Q: What does r²SCAN+rVV10 give for polar orthorhombic ZrO₂ (space group 29) with a cation-site Ce fraction of 6.25% (ε = +3% (biaxial), (111) film, Zr₃₀Ce₂O₆₄ SQS supercell, uniform P reversal along the tetragonal-mediated path) (remark: not checked against measurements; probably an upper bound; the tetragonal structure is distorted)?
A: The switching barrier Eb is 9.7 meV per formula unit.

Q: What does r²SCAN+rVV10 give for HfO₂, polar orthorhombic phase (Pca21) ((011) epitaxial film, -2% biaxial strain, polarization reversal of 32 formula units along the lowest path found without constraints) (remark: not checked against measurements; the path passes a structure below both polar states)?
A: The switching barrier Eb is 23.9 meV per formula unit.